According to LDA, an atomically thin sheet of BiSbS3 (remark: without LO-TO splitting) has a highest-frequency Γ mode without LO–TO splitting of 282 1/cm.